Calculated properties

Calculations on SrSeO<sub>3</sub> (Pnma, orthorhombic) with HSE06+D3 yield a Raman scattering efficiency of the strongest peak above 50 cm⁻¹ (HSE06) of 206.1 10⁻⁹ per cm and steradian, a HSE06-calculated total Raman efficiency S<sub>tot</sub> for shifts above 50 cm⁻¹ without LO lines of 593.0 10⁻⁹ per cm and steradian, an area of the dominant Raman line normalised to that of the whole spectrum, from the HSE06 hybrid functional of 35 % and a highest Γ-point phonon frequency without LO–TO splitting (HSE06) of 859 cm⁻¹.